According to r2SCAN meta-GGA, Ta5W5Mo2 (C2/m) has a ΔE_f of -0.1 eV atom⁻¹.

According to vdW-DF-cx, La4P2Cl3 (P-3m1) has a ΔE_f of -2.0 eV atom⁻¹.

At the r2SCAN meta-GGA level, Bi1 Ca2 Pd2 (Fdd2) shows a ΔE_f of -0.7 eV atom⁻¹.

According to r2SCAN meta-GGA, LaPdSiH (P-6m2) has a ΔE_f of -0.7 eV atom⁻¹.

At the HSE06 hybrid DFT level, Al1 Cu2 S3 (Cc) shows a ΔE_f of -0.7 eV atom⁻¹.

At the r2SCAN meta-GGA level, C1 Si3 (P-4m2) shows a ΔE_f of 0.3 eV atom⁻¹.

According to r2SCAN meta-GGA, Nb2 Se1 Te2 (C2/m) has a ΔE_f of -0.7 eV atom⁻¹.

According to r2SCAN+rVV10, As2 Ba1 (Pc) has a ΔE_f of -1.0 eV atom⁻¹.